Computed values

Compound	Space group	Case	Method	Remark	Result
ordered Ta0.25Nb0.75N	No. 25	-	revTPSS	-	calculated band-gap energy 0.00 eV
VCr2O6	No. 136	(001) slab, 8.6 Å slab	RPBE	-	highest spin magnetic moment among all atomic sites 2.276 μ_B
Nb3CN2	No. 38	neutral native carbon interstitial, 30-atom cell, μ_i = μ_i(pure element)	PBE	-	defect formation enthalpy ΔH_f 2.86 eV
NaS	No. 157	neutral sulfur vacancy defect (site 2 of 2), supercell of 36 atoms	HSE06@PBE	-	calculated largest E_g near the Fermi energy 2.234 eV; calculated ε(lowest unoccupied) − ε(highest occupied) 2.234 eV
Ba3SrF8	Pm-3m	-	PET-MAD-S 1.6+D3(BJ) (machine-learned potential)	-	isotropic shear modulus μ (Hill approximation) 30.44 GPa; VRH Young's modulus 78.95 GPa; highest phonon frequency at q = 0 for the cell used in the calculation 331.8 1/cm; ΔH_mix relative to BaF2 (Fm-3m) and SrF2 (Fm-3m) 12.01 meV atom⁻¹; Voigt-Reuss-Hill Poisson ratio ν_VRH 0.297; longitudinal sound speed in the polycrystalline material 4.670 km/s
TaWTe2S2	-	2D form	MS2	doubtful	vacuum work function 5.12 eV
Al3InGa2As6	No. 1	-	PBEsol	-	mass per unit volume 4.572 g/cm³; average distance from each atom to its closest neighbor 2.469 angstrom; cell length a 7.040 angstrom; b-axis length 7.040 angstrom; cell length c 7.041 angstrom; mean In–neighbor distance (4 nearest neighbors) 2.606 angstrom
MgIn2TiN4	No. 187	-	PBEsol	-	lowest zone-center optical phonon frequency (negative if imaginary) 88.53 1/cm